First-principles data

compound  symmetry  system  method  remark  engineering strain corresponding to the ideal tensile strength [%]
GeTe  R3m  polar rhombohedral phase, uniaxial tensile stress along [10$\bar{1}$$\bar{1}$], lateral stresses relaxed  DFT-r2SCAN  not checked against measurements; the functionals may not fail in the same way  8.8
HfSi$_2$  Cmcm  C49 structure with c < a < b, stretched along [001], all other stresses fully relaxed  DFT-PBEsol  not checked against measurements; in r2SCAN an instability sets in before the peak  21.2